Simulation summary

[PBE0-D3(BJ)//ωB97X-D3(BJ)] electron-induced loss of a singly charged fluorine cation from gas-phase RuFCl3 leaving neutral RuCl3 and 2 free electrons (remark: not checked against measurements; a ground state's spin is unsure): thermochemical threshold energy at 0 K = 20.55 eV
[r²SCAN-D4//ωB97X-D3(BJ)] the gas-phase dissociative ionization e⁻ + Ru(Me-amd)(CO) → Ru(CO) + Me-amd⁺ (rearranged) + 2 e⁻, Me-amd: N,N'-dimethylacetamidinato (remark: not checked against measurements): thermochemical threshold energy at 0 K = 11.62 eV
[r²SCAN-D4//ωB97X-D3(BJ)] electron-impact fragmentation of CrO2F2 gas into the cation CrOF2⁺ and the atomic anion O⁻ (remark: not checked against measurements; the double hybrid and the other functionals disagree): thermochemical threshold energy at 0 K = 14.03 eV
[r²SCAN-D4//ωB97X-D3(BJ)] gas-phase dissociative attachment (e + SnCl(NH2) → NH2⁻ + SnCl) (remark: not checked against measurements): thermochemical threshold energy at 0 K = 2.61 eV
[r²SCAN-D4//ωB97X-D3(BJ)] gas-phase dissociative ionization e⁻ + GaMeEt → GaMe⁺ + C2H5 + 2 e⁻ (remark: not checked against measurements): thermochemical threshold energy at 0 K = 8.92 eV
[ωB97M-V//ωB97X-D3(BJ)] electron-impact fragmentation of H2CS gas into the cation HCS⁺ and the atomic anion H⁻ (remark: not checked against measurements): thermochemical threshold energy at 0 K = 10.73 eV
[ωB97M-V//ωB97X-D3(BJ)] the gas-phase dissociative electron attachment e⁻ + FNO2 → FNO⁻ (much stretched) + O (remark: not checked against measurements): thermochemical threshold energy at 0 K = 1.64 eV
[CCSD(T)//ωB97X-D3(BJ)] gas-phase negative ion formation via e⁻ + TaO2(OH) → TaO(OH) + O⁻ (remark: not checked against measurements): thermochemical threshold energy at 0 K = 5.20 eV
[PBE0-D3(BJ)//ωB97X-D3(BJ)] electron-impact fragmentation of TiOF gas into the cation TiO⁺ and the atomic anion F⁻ (remark: not checked against measurements): thermochemical threshold energy at 0 K = 9.42 eV
[r²SCAN-D4//ωB97X-D3(BJ)] the gas-phase dissociative ionization e⁻ + CFCl2Br → CCl2Br⁺ + F + 2 e⁻: thermochemical threshold energy at 0 K = 12.29 eV
[PBE0-D3(BJ)//ωB97X-D3(BJ)] gas-phase ion-pair formation e⁻ + GaMe2(OAc) → GaMe2⁺ + OAc⁻ + e⁻ (remark: not checked against measurements): thermochemical threshold energy at 0 K = 7.68 eV
[r²SCAN-D4//ωB97X-D3(BJ)] gas-phase dissociative ionization e⁻ + GeHEt → GeH + C2H5⁺ + 2 e⁻ (remark: not checked against measurements): thermochemical threshold energy at 0 K = 10.61 eV
[PBE0-D3(BJ)//ωB97X-D3(BJ)] gas-phase dissociative electron attachment e⁻ + LaMe3 → LaMe2 + CH3⁻ (remark: not checked against measurements): thermochemical threshold energy at 0 K = 2.72 eV
[PBE0-D3(BJ)//ωB97X-D3(BJ)] the gas-phase dissociative ionization e⁻ + SiH(OH) → SiH⁺ + OH + 2 e⁻ (remark: not checked against measurements): thermochemical threshold energy at 0 K = 13.03 eV
[CCSD(T)//ωB97X-D3(BJ)] formation of the AsH⁺/CF3⁻ ion pair in electron collisions with free AsH(CF3) molecules (remark: not checked against measurements): thermochemical threshold energy at 0 K = 10.24 eV
[r²SCAN-D4//ωB97X-D3(BJ)] gas-phase dissociative electron attachment e⁻ + PEt3 → PEt2 + C2H5⁻ (remark: not checked against measurements): thermochemical threshold energy at 0 K = 3.11 eV
[B2GP-PLYP-D3(BJ)//ωB97X-D3(BJ)] B⁻ + CO channel in DEA to B(CO) in the gas phase (remark: not checked against measurements): thermochemical threshold energy at 0 K = 0.78 eV
[PBE0-D3(BJ)//ωB97X-D3(BJ)] the gas-phase dissociative ionization e⁻ + IrBr(CO)3 → IrBr(CO)2⁺ + CO + 2 e⁻ (remark: not checked against measurements): thermochemical threshold energy at 0 K = 10.86 eV
[CCSD(T)//ωB97X-D3(BJ)] gas-phase ion-pair formation e⁻ + BH2(tBu) → BH2⁻ + tBu⁺ + e⁻ (remark: not checked against measurements; a ground state's spin is unsure): thermochemical threshold energy at 0 K = 10.64 eV
[PBE0-D3(BJ)//ωB97X-D3(BJ)] the gas-phase dissociative ionization e⁻ + Mo(CO)(N2) → Mo(N2) + CO⁺ + 2 e⁻ (remark: not checked against measurements; a ground state's spin is unsure; a ligand is only loosely held, with no true bond): thermochemical threshold energy at 0 K = 15.42 eV
[PBE0-D3(BJ)//ωB97X-D3(BJ)] gas-phase dissociative attachment (e + Sc(OH)3 → OH⁻ + Sc(OH)2) (remark: not checked against measurements): thermochemical threshold energy at 0 K = 3.68 eV
[ωB97M-V//ωB97X-D3(BJ)] gas-phase dissociative ionization e⁻ + SiH2Me2 → SiHMe2⁺ + H + 2 e⁻ (remark: not checked against measurements): thermochemical threshold energy at 0 K = 10.57 eV
[CCSD(T)//ωB97X-D3(BJ)] dissociative ionization of gaseous Ir(OH)2 by electron impact to give Ir(OH) + OH⁺ + 2 e⁻ (remark: not checked against measurements; a ground state's spin is unsure): thermochemical threshold energy at 0 K = 16.94 eV
[B2GP-PLYP-D3(BJ)//ωB97X-D3(BJ)] gas-phase ion-pair formation e⁻ + SnMe3(OiPr) → SnMe3⁻ + OiPr⁺ (rearranged) + e⁻ (remark: not checked against measurements): thermochemical threshold energy at 0 K = 7.66 eV
[ωB97M-V//ωB97X-D3(BJ)] the gas-phase dissociative ionization e⁻ + GeMe2(NMe2) → GeMe(NMe2)⁺ + CH3 + 2 e⁻ (remark: not checked against measurements): thermochemical threshold energy at 0 K = 9.29 eV
[ωB97M-V//ωB97X-D3(BJ)] the gas-phase ion-pair formation e⁻ + RuH2(PF3)3 → RuH(PF3)3⁺ + H⁻ + e⁻ (remark: not checked against measurements): thermochemical threshold energy at 0 K = 9.57 eV
[B2GP-PLYP-D3(BJ)//ωB97X-D3(BJ)] electron-impact fragmentation of CF3OCHF2 gas into the cation CHF2OCF2⁺ and the atomic anion F⁻, parent molecule: difluoromethyl trifluoromethyl ether (remark: not checked against measurements): thermochemical threshold energy at 0 K = 9.77 eV
[B2GP-PLYP-D3(BJ)//ωB97X-D3(BJ)] gas-phase dissociative electron attachment e⁻ + SnMeCl → SnMe + Cl⁻ (remark: not checked against measurements): thermochemical threshold energy at 0 K = 0.46 eV
[CCSD(T)//ωB97X-D3(BJ)] the gas-phase dissociative ionization e⁻ + SnH(OMe)2 → SnH(OMe) + OCH3⁺ (rearranged) + 2 e⁻ (remark: not checked against measurements): thermochemical threshold energy at 0 K = 8.94 eV
[B2GP-PLYP-D3(BJ)//ωB97X-D3(BJ)] Cl atom elimination from MoCl3(NH2) upon gas-phase electron capture to leave the MoCl2(NH2)⁻ anion (remark: not checked against measurements): thermochemical threshold energy at 0 K = 1.98 eV
[PBE0-D3(BJ)//ωB97X-D3(BJ)] gas-phase dissociative ionization e⁻ + HfCl(OMe)2 → HfCl(OMe) + OCH3⁺ (rearranged) + 2 e⁻ (remark: not checked against measurements; the spin-orbit correction may lower a closed shell slightly too much): thermochemical threshold energy at 0 K = 12.43 eV
[PBE0-D3(BJ)//ωB97X-D3(BJ)] gas-phase dissociative ionization e⁻ + MgHEt → MgH⁺ + C2H5 + 2 e⁻ (remark: not checked against measurements): thermochemical threshold energy at 0 K = 9.29 eV